Simulation summary

CaGa2 (11-20) surface (P63/mmc, hexagonal), 6.8 Å thick film
functional: r2SCAN
remark: doubtful
density of electronic states g(E) within roughly 0.2 eV on either side of the Fermi level: 0.320 states/eV per atom

KRbTa2O6 (C2/m, monoclinic)
functional: PBEsol
remark: doubtful
directional harmonic mean hole mass ⟨1/m_h*⟩⁻¹: 5.234 m_e

Ta4NbC5 (C2/m, monoclinic)
functional: PBEsol
density of electronic states g(E) within roughly 0.4 eV on either side of the Fermi level: 0.322 states/eV per atom

Bi4S3Se3 (Pm), In substituting for Bi (site 7 of 8), 1 in 16
functional: HSE06@PBE
theoretical widest gap in the density of states around E_F: 1.571 eV
theoretical energy separation between the highest filled and lowest empty states: 1.571 eV

Ru5Rh (Pmm2), Ag substituting for Rh, 12.5% Ag
functional: PBE
density of electronic states g(E) within roughly 0.4 eV on either side of the Fermi level: 0.940 states/eV per atom

ZnSnO3 (C2/m), (001) surface, 7.6 Å film
functional: WC
CBM depth below vacuum: 5.9 eV

cesium chloride, (110)-oriented slab, around 14 angstroms thick, outermost chlorine swapped out for bromine
functional: LDA
CBM depth below vacuum: 0.8 eV

SnGeSe2 (P21/m, monoclinic)
functional: LDA
theoretical band-gap energy: 0.6 eV